Simulation summary

1. cubic CaTa₂O₆: r2SCAN meta-GGA cohesive energy with SOC 6.99 eV/atom